{"compound": "α-quartz SiO2(0001) with 9.7 geminal silanols per nm²", "system": "etch step (*O)2SiF2 + ClF3(g) → (*O)SiF3 + *OClF2 (ClF3 breaking the Si-O back bond), 1.44 nm² cell", "method": "transition-state theory on HSE06-D3(BJ)//r2SCAN+rVV10", "remark": "r2SCAN+rVV10 missed its lab check on barriers; a lower path may exist; this method's largest rise lies between other states", "log10 of the reaction rate per free site in s⁻¹ from the gas phase at 1 Torr and 25 °C": -19.3, "log10 of the reaction rate per free site in s⁻¹ from the gas phase at 1 Torr and 250 °C": -10.9, "log10 of the reaction rate per free site in s⁻¹ from the gas phase at 1 Torr and 600 °C": -6.3, "log10 of the forward rate constant (s⁻¹) at 25 °C, starting from the adsorbed reactant": -15.2, "log10 of the forward rate constant (s⁻¹) at 250 °C, starting from the adsorbed reactant": -3.9, "log10 of the forward rate constant (s⁻¹) at 600 °C, starting from the adsorbed reactant": 2.1}